Computed values

* potassium molybdenum bromide K$_{3}$MoBr$_{6}$ (#225): PW91 hole mass (harmonic mean over directions) 2.366 m_e, largest spin moment on one atom 2.343 μB
* cubic silicon nitride: DFT-PBEsol density 4.013 g/cm³, mean distance to the nearest neighbour 1.806 Å, lattice constant a 7.744 Å, shortest distance from Si to another atom 1.776 Å [measured: density 3.93 g/cm³ (γ, powder, X-ray density, X-ray diffraction), a = 7.8 Å (γ, powder, X-ray diffraction)]